{"compound": "barium tetrafluorostannate", "space_group": "No. 38", "method": "GGA-PBEsol", "calculated energy gap [eV]": 3.17}